First-principles data

Crystal	System	Method	Remark	Lowest removal energy found among the sites, with any ligands supplied by the surface [eV]
diamond(111), with one H on each top C atom, after replacing 13.7 H per nm² by Cl	removal of one surface atom as CCl4(g), 0.88 nm² cell	rev-vdW-DF2//r2SCAN+rVV10	not checked against measurements; an upper bound; its electronic state is in doubt; this coverage is unstable against its neighbours, or a lower structure was missed	1.07